Calculated properties

We ran r²SCAN+U on La₃MnGa₅O₁₄ (P321) (T = 300 K) and found that its phonon frequency at which cumulative κ_lat reaches 50% of the total is 63 1/cm and its phonon frequency at which cumulative κ_lat reaches 90% of the total is 282 1/cm.

When spinel ZFO (T = 300 K) is calculated with r²SCAN+U, the phonon frequency at which cumulative κ_lat reaches 50% of the total is 59 1/cm and the phonon frequency at which cumulative κ_lat reaches 90% of the total is 145 1/cm.

When La₂PN (P2/c) (T = 300 K) is calculated with r2SCAN meta-GGA, the phonon frequency at which cumulative κ_lat reaches 50% of the total is 38 1/cm and the phonon frequency at which cumulative κ_lat reaches 90% of the total is 121 1/cm.

We ran r²SCAN+U on NaMnSi2O6 (C2/c) (at 600 K) and found that its phonon frequency at which cumulative κ_lat reaches 50% of the total is 89 1/cm and its phonon frequency at which cumulative κ_lat reaches 90% of the total is 409 1/cm.

We ran r2SCAN meta-GGA on ScIn(AsO₄)₂ (I4̄m2) (T = 600 K) and found that its phonon frequency at which cumulative κ_lat reaches 50% of the total is 80 1/cm and its phonon frequency at which cumulative κ_lat reaches 90% of the total is 235 1/cm.

When SrCuF4 (I4/mcm) (at 300 K) is calculated with r2SCAN meta-GGA, the phonon frequency at which cumulative κ_lat reaches 50% of the total is 51 1/cm and the phonon frequency at which cumulative κ_lat reaches 90% of the total is 150 1/cm.

We ran r2SCAN meta-GGA on HoAsSe (Pnma) (T = 300 K) and found that its phonon frequency at which cumulative κ_lat reaches 50% of the total is 78 1/cm and its phonon frequency at which cumulative κ_lat reaches 90% of the total is 142 1/cm.

When BaCa₂V₂O₈ (R3̄) (T = 300 K) is calculated with r2SCAN meta-GGA, the phonon frequency at which cumulative κ_lat reaches 50% of the total is 61 1/cm and the phonon frequency at which cumulative κ_lat reaches 90% of the total is 382 1/cm.